1. F occupying the oxygen site in a-InGaZnO4, host O site with Zn/Ga/In/In neighbours originally at 1.97/2.01/2.11/2.54 Å: HSE06 (relaxed in HSE06) (remark: a learned potential made the glass; not checked against measurements; one site in one model) reaction energy of filling the O vacancy (negative if favourable) (from ½F2, charge 0 when empty and +1 when filled, Fermi level at the conduction band minimum) -4.45 eV, reaction energy of filling the O vacancy (negative if favourable) (from ½F2, charge +2 when empty and +1 when filled, Fermi level at the conduction band minimum) -4.96 eV